| Compound | Symmetry | System | Functional | Remark | Result |
|---|---|---|---|---|---|
| ZrPdIn2 | Cmcm | (001) surface, 6.9 Å film | HISS | - | near-Fermi-level density of states (DOS, window half-width ≈ 0.2 eV) 0.581 states/eV per atom |
| HfAuIn | P-6m2, #187 | (11-20) face, film thickness 9.3 Å | r2SCAN meta-GGA | - | avg. NN distance rNN 2.827 Å; slab thickness d between the centres of the outermost atoms 8.020 Å; shortest interatomic distance d_min 2.681 Å |
| Rb5Cl4I | C2/m, #12 | - | HSE12s | - | computed bandgap energy 4.95 eV |
| CuGaSi2O6 | R3, #146 | neutral Ga(Cu), 40-atom supercell, referenced to the pure elements | PBEsol+D3(BJ) | doubtful: it includes the strain energy of another functional's geometry | defect formation energy 1.30 eV |
| Ag2S3 | Fdd2, #43 | (100) face, film thickness 12.0 Å | DFT (PBEsol) | - | ionisation energy 5.42 eV |
| VSiO3 | C2/c, #15 | (001) face, film thickness 9.9 Å | r2SCAN meta-GGA | not the ground state | computed bandgap energy 0.00 eV |
| Y3Pd2Ga3Ge | P-62m | (10-10) surface, 6.4 Å film | PET-OMat-S (machine-learned potential) | - | surface formation energy 1.13 J/m2 |
| AsSe2 | C2/m, #12 | P(Se) (site 3 of 4), 1 out of 24 | DFT-LDA | - | computed largest eigenvalue gap in the neighborhood of the Fermi level 0.254 eV; computed energy separation between the highest filled and lowest empty states 0.000 eV |
| TiPdP | - | (001)-cut slab, about 11 Å thick, orientation given in the ordered crystal's axes, with zirconium in place of the outermost titanium | SOGGA | - | E_vac − EF 3.47 eV |
| TaMoS3Te | P2/m | Sb substituting for Mo, 1 in 4 | r²SCAN+D3(BJ) | - | lattice parameter along the a axis 5.864 Å; lattice parameter b 3.425 Å; length of lattice vector c 12.82 Å; mean dopant-site bond length (CN = 6) 2.676 Å; ΔV_atom/V_atom 5.816 % |
| La2W2O9 | P-1 | Cd substituting for La (site 2 of 2), 1 in 4 | WC | - | computed largest eigenvalue gap in the neighborhood of the Fermi level 2.236 eV; computed energy separation between the highest filled and lowest empty states 0.540 eV |
| Cu3AgAl4O8 | R-3m, #166 | - | r²SCAN+D4 | - | electron effective mass 0.67 m0 |
| Ta6VFe | I4/mmm | (100) surface, 4.5 Å film | HSE06 hybrid DFT | - | near-Fermi-level density of states (DOS, window half-width ≈ 0.2 eV) 1.060 states/eV per atom |
| HfGe2 | P3212 | - | WC | - | near-Fermi-level density of states (DOS, window half-width ≈ 0.4 eV) 0.369 states/eV per atom |
| YURh4B4C2 | Cmmm, #65 | - | AM05 | - | computed bandgap energy 0.00 eV |
| HfTa5Mo4 | P4/mmm, #123 | (101) face, film thickness 12.6 Å | r²SCAN+SOC | - | E_vac − EF 3.74 eV |